Computed values

formula & symmetry & theory & net moment [μB per atom] \\
\hline
ordered BSe$_{0.5}$S$_{0.5}$ & Cm, No. 8 & HSE06+D3 & 0.0 \\
RaPb$_{2}$TeSe$_{2}$ & P$\bar{3}$m1, No. 164 & r2SCAN meta-GGA & 0.0 \\
KPb$_{5}$AlO$_{12}$ & C2/m, No. 12 & r2SCAN meta-GGA & 0.0 \\
ordered Sr$_{0.5}$Ca$_{0.5}$O & R$\bar{3}$m, No. 166 & r²SCAN+rVV10 & 0.0 \\